PBEsol predicts that AlGa3TiO8 (space group Cm) has a mh* (harmonic average over directions) of 2.943 m0, a Hill-averaged shear modulus GH of 79.66 GPa, a polycrystalline Young's modulus (Hill) of 205.7 GPa, a max. Γ phonon freq. (computed cell) of 793.1 cm^-1, an E_mix (ref. Ga4TiO8 and Al4TiO8, both C2/m) of -1.739 meV atom⁻¹ and a Hill-averaged Poisson ratio of 0.291.

PBEsol gives hafnium zirconate (space group Cmmm, #65) (at 6 GPa) a V/N of 12.2 Å3/atom.

HSE06+D3 gives TeAsCl (space group P6_3mc, #186) (+1.2% [1-100] uniaxial strain) (remark: without LO-TO splitting) a highest Γ-point phonon frequency of 266 cm^-1.

r²SCAN+rVV10 predicts that MgCdHg3O5 (space group P1, #1) has an average electron effective mass of 0.33 m0.

LDA gives CsRbLi4Sb2 (space group Pmm2, #25) a ΔHf of -0.65 eV atom⁻¹.

DD-RSH-CAM+SOC predicts that Cd3ZnTe3S (space group Pmm2) (+2% uniaxial strain along [001]) has a calculated minimum direct band gap of 1.329 eV.

PBEsol predicts that AgHg2Ga (space group R3m) has a Debye temperature from elastic constants of 127.0 K.

AM05 predicts that Ge3Si7 (space group R3m) (+1.5% biaxial strain in the (0001) plane, other dimensions held) has an E(ε) − E(0) of 6.161 meV atom⁻¹ and an avg. in-plane stress (+ = tension) of 3.064 GPa.